DFT results

RPBE//rev-vdW-DF2 predicts that CHOH adsorbed on the Ir(111) surface with 1.9 preadsorbed EtCp ligands per nm² (simulation cell of 1.61 nm² in the surface plane) (remark: the same calculation in rev-vdW-DF2 missed its lab check on clean surfaces) has a ΔEf (vs. CH4(g), H2O(g), H2(g)) of 1.78 eV.
RPBE//rev-vdW-DF2 gives CH2CHNCH adsorbate on NiAl(100), Al-terminated (remark: the same calculation in rev-vdW-DF2 missed its lab check) a ΔEf (vs. CH4(g), NH3(g), H2(g)) of 3.80 eV.
r2SCAN+rVV10//rev-vdW-DF2 predicts that H(ads) on Mo(321) with an existing CH2CHCH2 coverage of 2.7 nm⁻² (simulation cell of 1.11 nm² in the surface plane) (remark: the same calculation in rev-vdW-DF2 missed its lab check on clean surfaces) has an E_form (ref. H2(g)) of -0.83 eV and a weakening of adsorption relative to the clean surface (positive if weaker) of 0.07 eV.
HSE06 predicts that F_i in amorphous InGaZnO4 with a low mass density of 4.75 g/cm³ (site where it relaxes to a fluoride ion in charge state -1, F coordinated to two Zn atoms at 1.96 and 2.29 Å, EF at the CBM, relative to ½F2) (remark: a learned potential made the glass; not checked against measurements; one site in one model) has a defect formation energy E^f[X^q] for q = -1 of -3.63 eV.